At the r2SCAN+rVV10 level, Cl4Hf in P2/c, No. 13 shows a net magnetic moment μ of 0.00 μB per atom.
At the r2SCAN+rVV10 level, K4MgSb2 in R-3m, No. 166 shows a net magnetic moment μ of 0.00 μB per atom.
At the PBEsol level, La7Pt2Re in Cmc2_1, No. 36 shows a net magnetic moment μ of 0.00 μB per atom.
According to r²SCAN, CdSnSCl2 in Cmcm has a net magnetic moment μ of 0.00 μB per atom.
According to r2SCAN+rVV10, Ba3MoN3 in P6_3/m, No. 176 has a net magnetic moment μ of 0.00 μB per atom.
At the r²SCAN level, BaO2Zn in I-42d, No. 122 shows a net magnetic moment μ of 0.00 μB per atom.
At the r²SCAN level, Nb12AlGe2Sb in Fm-3 shows a net magnetic moment μ of 0.00 μB per atom.
At the PBEsol level, Hf3Mo3GeAs2 in P-62m shows a net magnetic moment μ of 0.00 μB per atom.
At the r²SCAN level, AcCdSb in P63/mmc shows a net magnetic moment μ of 0.00 μB per atom.
According to r²SCAN, CIr2Mo2 in R-3m, No. 166 has a net magnetic moment μ of 0.00 μB per atom.
According to r²SCAN, KLaO6Ti2 in R3, No. 146 has a net magnetic moment μ of 0.00 μB per atom.
According to r²SCAN, cubic perovskite CsCaCl3 in Pm-3m has a net magnetic moment μ of 0.00 μB per atom.
According to r2SCAN+rVV10, ClCrTe in P3m1, No. 156 (remark: the magnetic order is undecided) has a net magnetic moment μ of 1.00 μB per atom.
According to HSE06, BaFPZn in P4/nmm, No. 129 has a net magnetic moment μ of 0.00 μB per atom.
At the r2SCAN+rVV10 level, CdHfSe4Tl2 in C2/c, No. 15 shows a net magnetic moment μ of 0.00 μB per atom.
According to PBEsol, BaRh3Si2 in P6/mmm, No. 191 has a net magnetic moment μ of 0.00 μB per atom.